First-principles data

Ga5AlIn2P6Sb2 in Cm, no. 8 / vdW-DF2 (remark: doubtful: it includes the strain energy of another functional's geometry) / energy of mixing from InGa3P3Sb and InAl3P3Sb in the P3m1 structure: 10.40 meV/atom